{"formula": "elementary step H2* → 2H* on Mo(110) in the presence of 2.9 (CH3)3CN* per nm²", "case": "cell cross-section 1.75 nm^2", "xc": "rev-vdW-DF2", "remark": "this method missed its lab check on clean surfaces' barriers", "reverse reaction barrier with respect to separately adsorbed products [eV]": 1.22, "transition-state energy relative to the gas-phase reactant [eV]": -0.31}
{"formula": "reaction SiCl2SiCl3* → SiCl3* + SiCl2* on Si-terminated tetragonal MoSi2(112) precovered with 7.3 N per nm²", "case": "cell cross-section 1.24 nm^2", "xc": "optB88-vdW//rev-vdW-DF2", "remark": "the same calculation in rev-vdW-DF2 missed its lab check on clean surfaces' barriers; the surface itself rearranges; the layer rearranges into a lower form than its reference; the layer has a lower arrangement that the search missed; may include a further rebuilding of the surface; a lower path, on which other bonds change too, may exist", "reverse reaction barrier with respect to separately adsorbed products [eV]": 1.53}
{"formula": "cleavage of CH4* into CH3* and H* on Rh(111) with 7.9 CH3 per nm² preadsorbed", "case": "cell cross-section 1.01 nm^2", "xc": "RPBE//rev-vdW-DF2", "remark": "the layer rearranges into a higher form than its reference, and a lower one may exist; the barrier may be too high, as the path starts above the reactants' lowest state; the search may have missed a lower arrangement of the layer", "reverse reaction barrier with respect to separately adsorbed products [eV]": 0.35}
{"formula": "BCl2(a) → BCl(a) + Cl(a) on the Ru(0001) surface with a preadsorbed boron density of 23.6 atoms/nm²", "case": "cell cross-section 1.02 nm^2", "xc": "rev-vdW-DF2", "remark": "this method missed its lab check on clean surfaces' barriers; the surface itself rearranges; the layer has a lower arrangement that the search missed; the barrier may be too high, as the path starts above the reactants' lowest state; the layer rearranges into a lower form than its reference; the search may have missed a lower arrangement of the layer", "reverse reaction barrier with respect to separately adsorbed products [eV]": 1.29}
{"formula": "C54-TiSi2(111) surface step SiH2Cl2(a) → SiHCl2(a) + H(a) (Si-terminated, 3.7 N(CH3)2/nm² preadsorbed)", "case": "cell cross-section 1.36 nm^2", "xc": "optB88-vdW//rev-vdW-DF2", "remark": "the same calculation in rev-vdW-DF2 missed its lab check on clean surfaces' barriers; the layer rearranges into a higher form than its reference, and a lower one may exist", "reverse reaction barrier with respect to separately adsorbed products [eV]": 0.92, "transition-state energy relative to the gas-phase reactant [eV]": 0.02}
{"formula": "the reaction NH* + O* → OH* + N* on Si-terminated CoSi2(111) precovered with 16.1 Si per nm²", "case": "1.12 nm² cell", "xc": "rev-vdW-DF2", "remark": "this method missed its lab check on clean surfaces' barriers; the surface itself rearranges", "reverse reaction barrier with respect to separately adsorbed products [eV]": 0.83}
{"formula": "the reaction HCl* → Cl* + H* on Al/Ni-terminated NiAl(110) precovered with 8.5 O per nm²", "case": "0.94 nm² cell", "xc": "RPBE//rev-vdW-DF2", "remark": "the surface itself rearranges; the layer rearranges into a higher form than its reference, and a lower one may exist; the barrier may be too high, as the path starts above the reactants' lowest state", "reverse reaction barrier with respect to separately adsorbed products [eV]": 1.10}
{"formula": "NH3* decomposition to NH2* and H* on the (111) face of iridium carrying 3.1 acetylacetonate groups per square nanometer", "case": "1.61 nm² cell, acac: acetylacetonate", "xc": "optB88-vdW//rev-vdW-DF2", "remark": "the same calculation in rev-vdW-DF2 missed its lab check on clean surfaces' barriers; the layer rearranges into a lower form than its reference; the layer has a lower arrangement that the search missed; the search may have missed a lower arrangement of the layer", "reverse reaction barrier with respect to separately adsorbed products [eV]": 0.56}